Calculated properties

- amorphous Si3N4 with 4.3 NH2 and 4.3 NH per nm², etch step (*N)3Si(NH2) + HF(g) + NH3(g) → (*N)3SiF + NH3(g) + NH3(g) (HF replacing NH2, with NH3 as the proton's relay), at the Si that starts bonded to N at 1.72, N at 1.75, N at 1.77 and N at 1.77 Å, whose 1.72 Å bond breaks, 1.16 nm² cell: rev-vdW-DF2//r2SCAN+rVV10 (remark: r2SCAN+rVV10 missed its lab check on barriers; its edge-sharing tetrahedra may be unusually reactive; one patch of a glass that a learned potential made; one site of one small amorphous model; the surface is metastable, as it has a lower form) energy of the transition state with respect to the infinitely separated reactants -0.28 eV, reverse barrier height measured from the adsorbed product state 1.32 eV
- pristine W(110), reaction [C5H13O2Si]* + Ru(tmm)(CO)3 → [C5H13O2Si]Ru(tmm)(CO)2* + CO (Ru(tmm)(CO)3 = tricarbonyl(trimethylenemethane)ruthenium) at a full inhibitor layer of trimethoxy(propyl)silane (bound by Si(nPr)(OMe)3 → SiC5H13O2* + CH2O* + ½ H2; 2.0 per nm²), lateral cell area 1.48 nm², under 10 Pa of gas: transition-state theory on optB88-vdW//r2SCAN+rVV10 (remark: not checked against measurements; an unconfirmed saddle; with estimated vibrations) common logarithm of the forward reaction rate coefficient (per second, from the adsorbed state) at 250 °C -4.5
- otherwise bare Ge(001)-(2×1), reaction Cl* + H* → HCl(g) (recombinative desorption) at neighbouring atoms of two dimers in one row (Ge-Cl and Ge-H), 2.56 nm² slab cell: r2SCAN+rVV10 (remark: this method missed its lab check on barriers) E_act 1.39 eV, activation energy of the reverse reaction starting from the adsorbed products 0.01 eV, energetic span of the reaction path, desorption included (largest rise from any state to a later one) 1.78 eV
- gaseous Mg(vinyl)Cl, name: chloro(vinyl)magnesium: ωB97M-V//ωB97X-D3(BJ) positive-ion energy change on relaxing from the neutral's geometry -0.91 eV
- zinc blende ZnO with Cd on 4.17% of the cation sites, stress-free, one quasi-random Zn46Cd2O48 cell: HSE06 on r2SCAN+rVV10 geometries (remark: not checked against measurements) ΔE_v relative to wurtzite (anion alignment) 0.01 eV, CBO with respect to the wurtzite phase (anion-aligned, positive if higher than in wurtzite) -0.11 eV
- CF₃C(O)₂CHC(CF₃)O(a) → CHC(CF₃)O(a) + CF₃C(O)O(a) on the rhodium (211) surface: rev-vdW-DF2 (remark: this method missed its lab check) activation energy (E_a) relative to the adsorbed reactant state 0.53 eV
- glassy In₂O₃, In atom (bonded to 5 O; 3.13 Å from the defect) at interstitial H (charge -1; as a hydroxyl; nearest metals In at 2.7 Å, In at 2.7 Å, In at 2.8 Å, In at 3.0 Å and In at 3.1 Å): r²SCAN (remark: not checked against measurements; a learned potential made the glass; it may ionize in a larger cell; metals trap two of the electrons, and in HSE06 such forms are almost never as stable as charge +1; without the cell's charged background, about 0.2 eV higher per unit of positive charge; with the core hole its sign may differ) In 1s binding energy shift without final-state effects, relative to the In average in the defect-free film -0.11 eV, In 1s binding energy shift in the initial-state approximation, relative to the same atom without the defect 0.13 eV
- CoI₂* on Si-terminated CoSi₂(111): rev-vdW-DF2 (remark: this method missed its lab check) E_ad (negative = bound) -4.01 eV, E_form (ref. Co(s), HI(g), H₂(g)) -2.93 eV
- alpha-Al2O3 (R-3c), P on Al's site, in its lowest form at each charge: HSE (remark: not checked against measurements) E(0/-) - E_VBM 6.14 eV, pressure coefficient of ε(0/-1) − E_V 19 meV/GPa, pressure derivative of the (0/-1) level depth below the conduction-band minimum 33 meV/GPa
- zinc-blende AlAs (F-43m), Sn on As's site, charge -1: r²SCAN nearest-neighbor Sn–Al distance (4 Al atoms) 2.55 Å, stretching force constant between tin and each of its 4 nearest aluminum atoms 7.4 eV/Å²
- amorphous In-Ga-Zn oxide (In:Ga:Zn = 4:1:1), O atom (bonded to 2 In and 1 Zn at 1.96 to 2.12 Å), defect-free, quenched sample 2: LAK on r2SCAN geometries (remark: such values missed their lab check; a learned potential made the glass) ¹⁷O quadrupole coupling constant (C_Q) 5.53 MHz
- NH* + O* → OH* + N* on an Al/Co-terminated CoAl(110) slab: harmonic transition-state theory on rev-vdW-DF2 (remark: this method missed its lab check on barriers) base-10 logarithm of the per-site forward rate constant in s⁻¹ at 200 °C and unit coverages -0.9, base-10 logarithm of the per-site forward rate constant in s⁻¹ at 300 °C and unit coverages 1.6, base-10 logarithm of the per-site forward rate constant in s⁻¹ at 400 °C and unit coverages 3.3, log10(k_rev/s⁻¹) at 300 °C, per site at unit coverages 5.4
- free-standing SnO₂ in the rutile structure (P42/mnm, (110) slab, thickness = 4 cation layers), 2×1 supercell, 1 NH₃ adsorbed on each surface per 43 Å² cell: r2SCAN on r2SCAN+rVV10 geometries (remark: not checked against measurements) γ_surf (mean of both faces, relative to the crystal and free NH3 at 0 K) 0.7 J m-2, E − E(bulk P42/mnm rutile + free NH₃) at 0 K 227.5 meV per cation, adsorption energy per NH₃ relative to the bare film (negative if favorable) -1.677 eV
- a-InGaZnO₄ obtained at a quenching rate of 270 K ps⁻¹, Ga atom (bonded to 4 O; 2.89 Å from the defect) at an O vacancy (charge +2; the missing O was bonded to 1 In, 1 Ga and 1 Zn; nearest metals In at 2.6 Å, Zn at 2.7 Å, Zn at 2.8 Å, Ga at 2.9 Å and In at 3.1 Å): LAK on r2SCAN geometries (remark: such values missed their lab check; a learned potential made the glass; includes a lasting rearrangement of the glass) ⁷¹Ga quadrupole coupling constant (C_Q) 17.8 MHz
- bare Ir(111) surface, C atom (in C6H18HfN3; bonded to 3 H and N; C-N 1.45 Å) of the adsorbed product of the step Hf(NMe2)4 → Hf(NMe2)3* + NMe2*, surface coverage 0.98 nm⁻²: PBEsol ΔSCF on r2SCAN+rVV10 geometries (remark: its lab check passed, but had no case like this; the product may have lower forms; the hole is probably overscreened in this small cell) C 1s binding energy (referenced to the Fermi level, calibrated to one measured line) 285.57 eV
- orthorhombic In₂NiY (Cmcm), r²SCAN geometry, a < c < b setting: HSE06 + Boltzmann transport with a constant mean free path (remark: not checked against measurements) transverse orbital magnetoresistance ratio averaged over three axes for field times mean free path of 100 T nm 1.9 %, transverse orbital magnetoresistance ratio averaged over three axes for field times mean free path of 1000 T nm 30 %, longitudinal orbital MR ratio [ρ(B) − ρ(0)]/ρ(0) at Bℓ = 100 T nm, three-axis mean 0.54 %, longitudinal orbital MR ratio [ρ(B) − ρ(0)]/ρ(0) at Bℓ = 1000 T nm, three-axis mean 10 %